Calculated properties

crystal & case & method & remark & result \\
\hline
reaction TiCpCl2* + AlH3Cl* → TiHCpCl2* + AlH2Cl* on Al-terminated Al3Ti(110) & - & r²SCAN+rVV10//rev-vdW-DF2 & the same calculation in rev-vdW-DF2 missed its lab check; may include the slab's own magnetism; only an estimate, as no saddle converged & ΔE‡ from the separately adsorbed reactants 0.50 eV \\
amorphous InGaZnO4 of low density (5.24 g/cm³) & H atom (neighbours Ga at 1.64 Å (which has 3 O), Ga at 1.84 Å (3 O); nearest O at 2.67 and 2.81 Å) at an O vacancy holding one H (charge -1; as H on metal; the missing O was bonded to 2 Ga and 1 Zn; nearest metals Ga at 1.8 Å, Ga at 1.9 Å, Zn at 2.4 Å, Zn at 3.1 Å and Zn at 3.3 Å) & HSE06 on r²SCAN geometries & such values missed their lab check, which had only other elements; a learned potential made the glass; metals trap two of the electrons, and in HSE06 such forms are almost never as stable as charge +1 & ²H QCC (C_Q) 0.063 MHz; asymmetry parameter of the nuclear quadrupole interaction 0.39 \\